hexagonal Ga3ZnY3Ge2 (10-10) surface [P-62m], 18.3 Å film | HISS (remark: doubtful: it includes the strain energy of another functional's geometry) | surface energy per unit area 1.04 J/m²
tetragonal Pt8Ir (110) surface [I4/mmm], 17.6 Å film | hybrid DFT (HSE06) | WF 5.72 eV
orthorhombic VNbO5 [Pmn2_1], Hf_Nb center, 25% Hf | MS-B86bl | total spin moment per cell 1 Bohr magnetons | largest atomic spin magnetic moment 0.671 Bohr magnetons
monoclinic ZnBeS2 (010) surface [Cm], 9.0 Å film | HISS | calculated VBM–CBM gap 4.29 eV
hexagonal Mo3Ta4 [P6/mmm] | rev-vdW-DF2 | N(E) within ~0.4 eV of EF 0.849 states/eV per atom
rhombohedral TaZr4Hf3N8 [R-3m], Pb_Zr center (site 1 of 2), 1 in 8 | DFT-PBEsol | N(E) within ~0.4 eV of EF 0.334 states/eV per atom
monoclinic SnNi8Sc3 [Cm], V_Ni^{0} center (site 1 of 4), 36-atom cell, from the pure elements | DFT (r2SCAN) | E_f 1.37 eV
monoclinic AgRhSr4 (001) surface [C2/c], 11.5 Å film | optB88-vdW | N(E) within ~0.2 eV of EF 0.634 states/eV per atom
rhombohedral Hg3MgS3Se [R3m], Mg_Hg^{0} center (next to 3 S and 1 Se), 32-atom cell | B3LYP | calculated max. energy gap near EF 0.889 eV | calculated gap between the highest occupied and lowest unoccupied levels 0.889 eV
tetragonal CoCrV2 (110) surface [P4/mmm], 4.1 Å film | PBEsol+SOC | calculated VBM–CBM gap 0.00 eV
trigonal GaTaHfC [P-3m1] | r²SCAN+SOC | N(E) within ~0.4 eV of EF 0.299 states/eV per atom
tetragonal FeHf4Si (101) surface [P4/mcc], 4.1 Å film | DFT (LDA) (remark: doubtful: it includes the strain energy of another functional's geometry) | surface energy per unit area 2.37 J/m²